Task: estimate the B3LYP-D4/C-PCM result for the first transition state in the aqueous oxidation of the Si-As bond of SiH2(OH)-AsH2 (a cluster model of arsenic-doped silicon) by H2O2 with F⁻ (3 further explicit waters, etchant at 1 mol/L, its parts already together, multistep oxidation; at this point: Si-F forms).
Answer: r(Si–As_leaving) 2.377 angstrom, imaginary frequency magnitude 96 cm⁻¹, forming Si–F bond distance 2.269 angstrom and attack angle relative to the bond to the leaving group 80 °